r²SCAN predicts that an O atom (bonded to 1 In and 2 Ga; 3.24 Å from the defect) at interstitial H (charge -1; as H on metal; nearest metals Ga at 1.8 Å, In at 2.0 Å, In at 2.7 Å, Ga at 3.2 Å and In at 3.4 Å) in amorphous In-Ga-O with In:Ga = 1:2 (remark: not checked against measurements; a learned potential made the glass; usually not the lowest form at this charge; without the cell's charged background, about 0.2 eV higher per unit of positive charge; with the core hole its sign may differ) has an initial-state ΔBE(O 1s) vs. the O mean in the defect-free film of -0.64 eV and an initial-state ΔBE(O 1s) vs. the same atom without the defect of -0.06 eV.
r2SCAN molecular dynamics gives the recoil ejection of SiF from the surface of Si(111) with an on-top Cl monolayer (one per top Si) in which F replaces Cl at an areal density of 2.6 nm⁻² (kick along the outward normal to the group SiF as a whole, which has 3 Si-Si bonds to the surface and whose Si lies 2.06 Å below the highest atom, 1.15 nm² cell at 0 K, one trajectory after a recoil of 7.731 eV) a maximum restoring force on SiF of 4.54 eV/Å, an increase in SiF height at maximum force F_max of 1.03 Å, a polar ejection angle θ of SiF at the moment of escape of 2 degrees, an E_∥ of SiF as it clears the surface of 0.00 eV, an E_kin (rot. + vib.) of the outgoing SiF as it escapes the surface of 0.03 eV and a slab KE as the SiF fragment clears the surface of 0.67 eV.
r2SCAN + Kubo-Greenwood on PBEsol geometries gives B randomly substituted for Al in NiAl in Pm-3m (11.8 per 100 lattice sites, or 24% of the Al sites, atoms at rest, averaged over directions) (remark: the lattice partly rebuilt itself on relaxing; not fully relaxed) an electrical resistivity in the T → 0 limit of 79.2 micro-ohm cm and a concentration-normalised residual resistivity of the defects of 6.7 μΩ cm per % of sites.
r²SCAN gives an O atom (bonded to 2 Ga and 1 Zn; 2.69 Å from the defect) at an O vacancy (charge +2; the missing O was bonded to 1 In and 2 Ga; nearest metals Ga at 2.0 Å, In at 2.4 Å, Ga at 3.0 Å, Ga at 3.1 Å and Ga at 3.2 Å) in amorphous In-Ga-Zn oxide (In:Ga:Zn = 1:2:1) (remark: not checked against measurements; a learned potential made the glass; without the cell's charged background, about 0.2 eV higher per unit of positive charge; with the core hole its sign may differ) an initial-state ΔBE(O 1s) vs. the O mean in the defect-free film of -0.01 eV and an initial-state ΔBE(O 1s) vs. the same atom without the defect of 0.03 eV.
PBEsol on r2SCAN+rVV10 geometries gives a slab model of the orthorhombic Pbcn ZrO2 (111) surface (free-standing, 5 cation layers) (indexed on a 5.0 × 5.6 × 5.2 Å cell, with 1 HF taken up on each face per 48 Å² cell) (remark: not checked against measurements; the Pbcn crystal isn't quite a minimum; the bare film is only metastable; it may have no barrier to the lower form; only metastable) an average adsorption energy E_ads per HF molecule, referenced to the clean slab (negative if favourable) of -2.312 eV.
LDA on r2SCAN+rVV10 geometries gives a shorted capacitor of polar (Pca21) Hf0.5Zr0.5O2 (111) between Pt(111) electrodes (6 cation planes thick, ordered alloy, fcc Pt strained to fit the film, abrupt single-domain model, polarization counted from cubic fluorite, with 1 O removed for each outermost cation at its top interface, at the top electrode) (remark: the same calculation in r2SCAN+rVV10 missed its lab check; an electrode reconstructed; includes any change in the interface's bonding) a Δφ_Bn on switching P from pointing toward the electrode to pointing away from it of 0.38 eV.
HSE06 gives N on O's site near the interface of amorphous HfO2 on amorphous In3GaZn2O8 (0.5 Å into the amorphous HfO2 from interface 1, at a site bonded to 2 Hf + 1 In + 1 Zn) (remark: one site in one model; a metastable level; includes a wider rearrangement of the stack; this method missed its lab check; includes rebonding) a configuration coordinate displacement ΔQ for the +1/0 transition of 12.0 amu^½ Å.
r²SCAN predicts that antipolar orthorhombic (Pbca) Hf0.5Zr0.5O2 with La on 3.12% of the cation sites and F on 1.56% of the anion sites (stress-free, one quasi-random Zr16Hf15LaO63F cell) (remark: not checked against measurements) has a shortest pseudocubic lattice parameter of 5.052 Å, an intermediate pseudocubic lattice parameter of 5.105 Å and a max(a_pc, b_pc, c_pc) of 5.263 Å.
rev-vdW-DF2 predicts that Al(CH3)3* on Rh(111) at an acac precoverage of 1.9 nm⁻² (1.57 nm² cell, acac: acetylacetonate) (remark: an adsorbed state may be short-lived) has a Bader charge on the adsorbate (net) of 0.81 e, a ΔΦ (after minus before adsorption) of -0.01 eV and a highest harmonic vibrational frequency of the adsorbate of 3034 1/cm.
RPBE//rev-vdW-DF2 gives surface decomposition of SiF2I* to SiFI* + F* on the Si termination of Mo5Si3(110) an activation energy (E_a) relative to the adsorbed reactant state of 0.53 eV.
RPBE//rev-vdW-DF2 predicts that the reaction HfCl4(g) + SiCl4(g) + 4 H2(g) → HfSi(s) + 8 HCl(g) (remark: this method missed its lab check, putting depositions too far uphill) has a ZPE-uncorrected reaction energy (electronic energies only) of 6.73 eV, a reaction free energy at 200 °C with each gas at 1 bar of 5.30 eV, a reaction free energy at 300 °C with each gas at 1 bar of 5.00 eV and a reaction free energy at 400 °C with each gas at 1 bar of 4.70 eV.
BEEF-vdW on rescaled rev-vdW-DF2 geometries predicts that substitutional Ir on one Si site 1.9 Å below the Si-terminated TaSi2(10-12) surface (remark: the same calculation in rev-vdW-DF2 missed its lab check on pure metals) has a substitution energy of Ir for Si relative to bulk Ir and bulk Si of 0.72 eV and a segregation energy E_seg with respect to the same type of site at a depth of 4.2 Å (negative if this site is favoured) of -0.54 eV.